Computed values

| compound | space group | case | functional | remark | result | experiment |
|---|---|---|---|---|---|---|
| LuLiSn₂ | P4/nmm, No. 129 | - | optB88-vdW | - | density of states within about 0.2 eV of the Fermi energy 0.528 states/eV per atom | - |
| C₆H₅BrN₂ | P1̄, No. 2 | - | HSE06+D3 | - | a 6.482 Å; unit cell dimension b 7.751 Å; unit-cell parameter c 8.178 Å; crystallographic density D_x 1.755 g/cc; average nearest-neighbor distance 1.182 Å; distance from bromine to the closest atom in its first coordination shell 2.077 Å | - |
| 1T-NbSe2 | P-3m1 | +1.2% uniaxial strain along [11-20] | r2SCAN+D3(BJ) | - | density of states within about 0.2 eV of the Fermi energy 0.609 states/eV per atom; average Fermi velocity 4.487 10⁵ m/s; strain energy per atom 1.185 meV per atom; σ_uniaxial (tensile > 0) 1.435 GPa | - |
| GeBiTe3 | P21/m | - | r2SCAN+rVV10 | - | calculated band gap 0.00 eV | - |
| γ-TiAl | - | under uniaxial strain of +0.5% in the [001] direction | MACE-MPA-0 (machine-learned potential) | - | strain energy per atom 0.121 meV per atom; σ_uniaxial (tensile > 0) 0.484 GPa | - |
| Zr₄SnS₁₀ | C2/m, No. 12 | - | PET-OMAD-S+D3(BJ) (machine-learned potential) | - | mean atomic volume 20.6 Å³ per atom | - |
| SiO₂ | P6₃22, No. 182 | -2.4% strain along [112̄0], no Poisson relaxation | HSE06 | - | m_e* 0.57 m_0 | SiO2 (amorphous): electron mass = 0.5 m_e (film, tunnelling effective mass, thermally grown thin oxide, Fowler-Nordheim tunnelling) |
| Ca₂CoNi₃P₄ | P4̄m2, No. 115 | - | PBEsol | - | a 3.883 Å; unit-cell parameter c 9.240 Å; crystallographic density D_x 5.233 g/cc; average nearest-neighbor distance 2.405 Å | - |
| Mo2MnS2Se4 | P3m1 | - | LDA | not the ground state | density of states within about 0.2 eV of the Fermi energy 0.297 states/eV per atom; spin polarization near E_F 56.98 %; largest single-site spin moment (m_max) 1.411 μ_B | - |
| SrZrN₂ | I4̄2d, No. 122 | at 3 GPa | r2SCAN | - | mean atomic volume 17.2 Å³ per atom | - |
| Cd4Pb3S6Se | R3m | - | PET-MAD-S 1.6 (machine-learned potential) | - | formation energy -0.66 eV per atom | - |
| Mg₂ZnHgTe₄ | Amm2, No. 38 | - | AK13 | - | m_e* 0.19 m_0 | - |
| Ag₂InAsS₄ | Aem2, No. 39 | - | mBJ | doubtful: the cells may differ in a second way, such as a distortion that only some of them made, so their differences needn't come from the stated change | calculated band gap 2.13 eV | - |
| KRuAlH6 | P312 | - | MACE-MPA-0 (machine-learned potential) | - | stiffness matrix element C44 6.20 GPa; Poisson's ratio (Voigt–Reuss–Hill average) 0.323; polycrystalline P-wave velocity 5.000 km/s; S-wave velocity of the polycrystalline material 2.558 km/s; Debye temperature from elastic constants 380.9 K | - |
| Sn4Te5S | C2/m | - | PBEsol | - | mean atomic volume 29.5 Å³ per atom | - |
| TaCo₆Cu | P4/mmm, No. 123 | under uniaxial strain of +3% in the [001] direction | PBEsol | - | mean atomic volume 11.4 Å³ per atom | - |
| In₇P₃As₃Sb | Imm2, No. 44 | [100]–[001] shear strain: +3.38% | evGW@r2SCAN | - | calculated band gap 0.48 eV | - |
| Sb5Ga3N4As4 | R3m | - | LDA | - | density of states within about 0.4 eV of the Fermi energy 0.255 states/eV per atom | - |
| KNaSr2Cl6 | R3 | - | r2SCAN | - | formation energy -2.53 eV per atom | - |
| VFe₈ | I4/mmm, No. 139 | biaxially strained by -0.75% in the (001) plane | r2SCAN | doubtful | net magnetic moment μ 1.92 μB/atom | - |
| KNa₂YCl₆ | R3, No. 146 | ε_biax = +3% in the (0001) plane, all other strains zero | MN12-SX | - | calculated minimum vertical band gap 5.978 eV | - |
| Ba₂In₃GaO₈ | P3, No. 143 | - | LDA+U | - | calculated minimum vertical band gap 1.737 eV | - |
| BaLaFeO₄ | I4mm, No. 107 | - | PBEsol | doubtful | mean atomic volume 13.9 Å³ per atom | - |
| Mg₄MnCd₃S₄Te₄ | Cm, No. 8 | +4.5% strain along [010], no Poisson relaxation | r2SCAN | - | hole effective mass (harmonic mean over directions) 0.546 m_0; largest single-site spin moment (m_max) 4.448 μ_B; strain energy per atom 11.83 meV per atom; σ_uniaxial (tensile > 0) 2.906 GPa | - |